Computed values

PBEsol predicts that monoclinic Mg3La2Pd2 [#12] has a calculated bandgap energy of 0.00 eV.
PBEsol predicts that a tetragonal Ag2CuSbTe4(100) slab [#121] (9.3 Å film) has a workfunction of 4.78 eV.
BEEF-vdW gives rhombohedral Sr2SbBr [#166] a calculated bandgap energy of 1.12 eV.
HSE06 predicts that the point defect Fe_Hf in tetragonal HfO2 [#137] (1 in 16) has a substitution energy of 8.06 eV.
r2SCAN predicts that rhombohedral ordered Ta0.5Nb0.5Mo6 [#148] has a volumetric mass density of 10.61 g/cc, an avg. NN distance r_NN of 2.721 angstrom, an a-axis lattice constant of 11.85 angstrom, a c-axis lattice parameter of 5.503 angstrom, an average nearest-neighbor distance around Nb (CN = 8) of 2.757 angstrom and an average nearest-neighbor distance around Ta (CN = 8) of 2.761 angstrom.
BEEF-vdW gives an orthorhombic Pt5Cu(010) slab [#65] (17.4 Å film) an electronic DOS in a window of about ±0.2 eV centered on the Fermi energy of 1.180 states/eV per atom.
r2SCAN predicts that the point defect Pb_In in tetragonal ZnInAlTe4 [#82] (1 in 8) (remark: doubtful: the moment doesn't fit the electron count, so bands are partly filled on this k-mesh) has a net spin magnetisation per cell of 0.750 μ_B and a maximum site-projected spin moment of 0.090 μ_B.
vdW-DF2 predicts that a monoclinic CaAgGe2(010) slab [#11] (4.2 Å film) has a workfunction of 4.33 eV.
r2SCAN predicts that Pd9GaSn2 [I4mm] has an electronic DOS in a window of about ±0.4 eV centered on the Fermi energy of 0.378 states/eV per atom.
HISS predicts that a tetragonal RhSn4(001) slab [#142] (11.6 Å film) (remark: doubtful: it includes the strain energy of another functional's geometry) has a surface energy γ of 0.63 J m-2.
WC gives Ba3Cu4Sb4 [C2/m] (remark: doubtful: it includes the strain energy of another functional's geometry) an enthalpy of formation of -0.58 eV atom⁻¹.
PBEsol gives Sc2MoO6 [P42/mnm] a calculated smallest direct gap of 1.852 eV.
HSE06 gives Ca2Pd6Sb [C2/m] an electronic DOS in a window of about ±0.4 eV centered on the Fermi energy of 0.366 states/eV per atom.
LDA predicts that Sb substituting for Se (site 2 of 2) in a sheet of Mo2SSe2Te (1 in 12) (remark: doubtful) has a workfunction of 4.96 eV.
HSE06 gives Bi substituting for Ir in Ba2IrGaN [P4/mmm] (1 in 6) an electronic DOS in a window of about ±0.4 eV centered on the Fermi energy of 0.534 states/eV per atom.
PBEsol gives a trigonal Fe2Co2PtNi(10-10) slab [#164] (10.5 Å film) a workfunction of 4.35 eV.
PBEsol gives a trigonal CsMnInCl6(11-20) slab [#149] (13.1 Å film) a surface energy γ of 0.15 J m-2.
HSE06 predicts that the point defect C_P (site 2 of 2) in triclinic Al3NPAs [#1] (1 in 8) (remark: doubtful: the cell isn't fully relaxed) has a calculated HOMO-LUMO energy gap ΔE_HL of 0.000 eV.
PBEsol predicts that the (010) surface of CdSn5Se6 [C2/m] (18.8 Å film) has a workfunction of 4.38 eV.
HSE06 gives Sn substituting for Ge in Sr2ZrGeO6 [Fm-3m] (1 in 4) (remark: doubtful: it includes the strain energy of another functional's geometry) a substitution energy of 0.92 eV.
HSEsol predicts that a monoclinic Ba2Sr6Ca(100) slab [#12] (12.6 Å film) has a workfunction of 2.47 eV.
HSEsol predicts that an orthorhombic BaSr2RhO5(100) slab [#71] (5.7 Å film) has a maximum site-projected spin moment of 1.432 μ_B.
r2SCAN+rVV10 predicts that the point defect Cd_Sn in 4H-SnS2 (1 in 18) has a net spin magnetisation per cell of 2 μ_B and a maximum site-projected spin moment of 0.236 μ_B.
PBEsol predicts that a monoclinic MgCd3S2Te2(010) slab [#8] (6.5 Å film) has an ionisation energy of 5.59 eV.
PBEsol+SOC gives the (100) surface of Rh4Ni3Ge [I4/mmm] (3.8 Å film) a magnetization M of 0.60 Bohr magnetons per atom.
r2SCAN gives a neutral Cu-on-Sn antisite in ZrCu2Sn [P63/mmc] (32-atom cell) an electronic DOS in a window of about ±0.4 eV centered on the Fermi energy of 0.214 states/eV per atom.
HISS predicts that a monoclinic RuPS(001) slab [#14] (10.8 Å film) has an electron affinity χ of 4.72 eV.
r2SCAN+SOC predicts that the neutral point defect Va_Zn in monoclinic Pt5Pd2Zn [#12] (32-atom cell, from the pure elements) (remark: doubtful: it includes the strain energy of another functional's geometry) has a formation energy of 2.14 eV.
r2SCAN0 predicts that the point defect Re_Si in tetragonal SiS2 (1 in 8) (remark: doubtful) has a calculated widest band gap in the vicinity of the Fermi level of 2.661 eV.
SCAN gives Bi4SiGeO10 [Cm] (remark: doubtful: it includes the strain energy of another functional's geometry) an enthalpy of mixing ΔH_mix from the Cmc21 end members Bi2SiO5 and Bi2GeO5 of 3.531 meV per atom.
PBEsol predicts that an orthorhombic Ba2MgBi2(100) slab [#36] (5.0 Å film) has a surface energy γ of 0.57 J m-2.
PBEsol gives a tetragonal CoNi4Cu(101) slab [#123] (9.6 Å film) a calculated bandgap energy of 0.00 eV.